First-principles data

Compound & Space group & Method & Energy of mixing from CdTe and CdSe in the F-43m structure [meV/atom] \\
\hline
ordered CdTe0.75Se0.25 & P-43m, #215 & OFR2 & 9.798 \\